Computed values

Ca4H7F (space group P-43m) was studied in RPA@r2SCAN, where its formation energy referenced to the Fm3̄m phases of CaF₂ and CaH₂ equals 1.324 meV per atom.